crystal	symmetry	case	method	remark	result
Cd1 Cu2 S2 Se2 Si1	C2	sheared by +1.5% between the [100] and [010] axes	PBEsol+D3(BJ)	-	hole effective mass (harmonic mean over directions) 0.335 m₀
Co2 Fe3 Mn2	I4mm	-	MEAM (force field)	-	GH 54.92 GPa; Hill Young's modulus EH 148.9 GPa; C11 265.1 GPa; C12 99.08 GPa; C13 152.3 GPa; C33 208.2 GPa
W3 Zr1	Immm	-	EAM (force field)	-	bulk elastic modulus 242 GPa
PtZn2Ge	P63/mmc	-3% biaxial strain in the (0001) plane	MGGAC	-	calculated band gap 0.00 eV
C1 Y5	R-3m	-	MACE-MPA-0 (machine-learned potential)	-	cell volume per atom 27.8 Å3/atom
PbGe14Si	P3m1	at 1 GPa	r2SCAN	-	a 4.022 Å; c-axis length 26.62 Å; density 5.575 g/cm3; avg. NN distance rNN 2.452 Å; minimum first-shell coordination distance d_min of Pb 2.611 Å; longest Pb–X distance (X = first-shell neighbor) 2.716 Å
Mo1 Pd1 Ti1 Zr1	P4mm	-	PET-OMat-S (machine-learned potential)	-	formation enthalpy -0.39 eV/atom
Mn1 O4	P2/m	ferromagnetic configuration	rev-vdW-DF2	-	average DOS within approximately ±0.4 eV of the Fermi level 0.431 states/eV per atom; spin polarisation near the Fermi level 55.52 %; highest spin moment of any atom 2.083 Bohr magnetons
Sn2 Zr1	P6422	-	HSE06	doubtful: it includes the strain energy of another functional's geometry	formation enthalpy -0.47 eV/atom
Al1 As1 In5 N5	P-6m2	-	HSE06+D3(BJ)	-	average DOS within approximately ±0.4 eV of the Fermi level 0.102 states/eV per atom
Cu2 Hg1 S1 Sn1 Te3	Cm	uniaxially strained by +3% along [010], zero transverse strain	HSE06	doubtful	calculated band gap 0.32 eV
Al2 Pt1 Ti1	P4/mmm	-	PBEsol	-	average DOS within approximately ±0.2 eV of the Fermi level 0.371 states/eV per atom; mean carrier speed at the Fermi energy 3.924 10⁵ m/s; GH 62.76 GPa; Hill Young's modulus EH 165.3 GPa; C11 210.9 GPa; C12 105.9 GPa
n-decane (C10H22)	-	at 1 GPa	HSE06+D3	-	calculated band gap 8.23 eV
Pt5Ni4Ag	P4/mmm	-	PBEsol	-	formation enthalpy -0.06 eV/atom
Mn2Ga2Si	P-3m1	-2% biaxial strain in the (0001) plane	LDA	-	magnetization M 0.53 Bohr magnetons per atom
Pt2 Pu2 Sn1	P4/mbm	-	PBEsol	-	a 7.547 Å; c-axis length 3.774 Å; density 15.41 g/cm3; avg. NN distance rNN 2.832 Å
C2H18HgN2O12S2	P-1	at 1 GPa	GW (G0W0@r²SCAN)	-	calculated minimum direct energy gap 6.790 eV
In1 O3 Si1	P-31m	constrained to the InGeO3 lattice	LAK	-	calculated band gap 1.81 eV
Cu1 Ni1 Si1 Sr1	P63mc	under uniaxial strain of -0.8% in the [11-20] direction	PBEsol	-	average DOS within approximately ±0.2 eV of the Fermi level 0.441 states/eV per atom; strain energy 0.503 meV per atom; longitudinal stress in uniaxial tension (+) or compression (−) -1.230 GPa
Ag2 Al2 Ni1 Rh1 Ti2	F222	-	rev-vdW-DF2	doubtful: it includes the strain energy of another functional's geometry	formation enthalpy -0.31 eV/atom
Ni5 Pt4	I4/mmm	(001) in-plane biaxial strain of +1.6%	BEEF-vdW	-	average DOS within approximately ±0.2 eV of the Fermi level 1.577 states/eV per atom; spin polarisation near the Fermi level -59.19 %; highest spin moment of any atom 0.780 Bohr magnetons
B1 Br1 O3 Sr2	P321	-	AM05	-	formation enthalpy -2.67 eV/atom
Ag2 Au2 Ba1 Se8 Sn2 Sr1	P2	(001) in-plane biaxial strain of +2%	PBEsol	-	cell volume per atom 27.2 Å3/atom
Fe5 Ni4 Pt4	I4/m	-	MACE-MPA-0 (machine-learned potential)	-	GH 78.29 GPa; Hill Young's modulus EH 206.7 GPa; C11 259.9 GPa; C12 136.6 GPa; C13 168.6 GPa; C33 262.6 GPa